First-principles data

At the r2SCAN+rVV10 level, the (112) surface of K2SeCl4 (I4/mmm) shows a surface energy σ of 0.20 J/m^2.
At the r2SCAN+rVV10 level, a Ba$_{3}$OSi(02$\bar{2}$1) slab (R$\bar{3}$c) shows a surface energy σ of 0.71 J/m^2.
At the DFT (r2SCAN) level, an AgAlBe$_{2}$S$_{4}$(110) slab (I$\bar{4}$) shows a surface energy σ of 0.87 J/m^2.
According to DFT (r2SCAN), the (112) surface of V5Mn2Ru (P4/mmm) has a surface energy σ of 2.69 J/m^2.
At the DFT (r2SCAN) level, a N$_{8}$Sc$_{5}$Ta$_{2}$(20$\bar{1}$) slab (C2/m) shows a surface energy σ of 1.39 J/m^2.
At the r2SCAN+U level, a (001)-oriented surface of Ni$_{2}$V$_{2}$O$_{7}$ (nickel pyrovanadate) (P2$_{1}$/c) shows a surface energy σ of 0.86 J/m^2.
According to DFT (r2SCAN), an Ir$_{3}$O$_{14}$Pb$_{4}$Pt(201) slab (Pmna) has a surface energy σ of 1.18 J/m^2.
According to r2SCAN+rVV10, a (001)-oriented surface of wulfenite (lead molybdate) (I4$_{1}$/a) has a surface energy σ of 0.47 J/m^2.
According to DFT (r2SCAN), a PdY$_{2}$(001) slab (I4/mmm) has a surface energy σ of 0.90 J/m^2.
At the DFT (r2SCAN) level, an AsBa$_{2}$CuRa$_{2}$S$_{3}$(11$\bar{2}$8) slab (P6$_{3}$/mmc) shows a surface energy σ of 0.63 J/m^2.
At the DFT (r2SCAN) level, a Fe$_{2}$Ga(101) slab (P4/mmm) shows a surface energy σ of 2.03 J/m^2.
According to DFT (r2SCAN), an In$_{6}$O$_{18}$TeW$_{2}$(10$\bar{1}$1) slab (P321) has a surface energy σ of 1.12 J/m^2.
At the DFT (r2SCAN) level, a Rh$_{2}$Y(10$\bar{1}$3) slab (P6$_{3}$/mmc) shows a surface energy σ of 1.83 J/m^2.
According to DFT (r2SCAN), a Co$_{2}$MnSi$_{2}$(10$\bar{1}$0) slab (P$\bar{3}$m1) has a surface energy σ of 1.77 J/m^2.
At the DFT (r2SCAN) level, a 3C-aluminum nitride(110) slab shows a surface energy σ of 2.54 J/m^2.
At the r2SCAN+rVV10 level, a (111)-oriented surface of As$_{2}$S$_{5}$ (arsenic pentasulfide) (Fdd2) (remark: may be polar) shows a surface energy σ of 0.27 J/m^2.
According to DFT (r2SCAN), a LaPd$_{3}$Se$_{4}$(221) slab (Pm$\bar{3}$n) has a surface energy σ of 0.73 J/m^2.
According to DFT (r2SCAN), the (100) surface of Ca6TiO8 (Fm-3m) has a surface energy σ of 0.74 J/m^2.
According to DFT (r2SCAN), a CdO$_{28}$Si$_{8}$TcY$_{6}$(1$\bar{1}$0) slab (P1) has a surface energy σ of 1.15 J/m^2.
According to r2SCAN+rVV10, a B$_{7}$F$_{64}$GdSb$_{8}$(010) slab (Pm) has a surface energy σ of 0.05 J/m^2.
At the DFT (r2SCAN) level, an Au$_{2}$GeP$_{3}$(100) slab (Pc) shows a surface energy σ of 0.54 J/m^2.
According to DFT (PBEsol), an O$_{4}$SnZr(11$\bar{1}$) slab (P2/c) has a surface energy σ of 1.22 J/m^2.
At the DFT (r2SCAN) level, the (10-10) surface of Ru3Ge (P63/mmc) shows a surface energy σ of 1.51 J/m^2.
At the DFT (PBEsol) level, a CaCu$_{3}$Ga(001) slab (I4mm) shows a surface energy σ of 1.14 J/m^2.
According to r2SCAN+rVV10, a PdRuSbTe$_{3}$(001) slab (Pca2$_{1}$) has a surface energy σ of 0.85 J/m^2.
According to r2SCAN+U, a Ga$_{2}$Ni$_{7}$O$_{10}$(10$\bar{2}$) slab (P2$_{1}$/m) has a surface energy σ of 1.74 J/m^2.
According to DFT (r2SCAN), an Al$_{4}$La$_{3}$O$_{12}$Sr(411) slab (Im$\bar{3}$m) has a surface energy σ of 1.53 J/m^2.
According to DFT (r2SCAN), a Fe$_{4}$LaP$_{2}$(110) slab (P4$_{2}$/mnm) has a surface energy σ of 1.40 J/m^2.
According to DFT (r2SCAN), a Cu$_{2}$HgIn$_{2}$S$_{5}$(71$\bar{2}$) slab (Cm) has a surface energy σ of 0.47 J/m^2.
At the DFT (r2SCAN) level, the (001) surface of BiHf4Zr3O16 (P1) (remark: may be polar) shows a surface energy σ of 1.36 J/m^2.
According to DFT (r2SCAN), the (001) surface of Mg3Zn5Pt4O16 (Cm) (remark: may be polar) has a surface energy σ of 1.48 J/m^2.
At the r2SCAN+rVV10 level, the (100) surface of PrRhTe (F-43m) shows a surface energy σ of 1.11 J/m^2.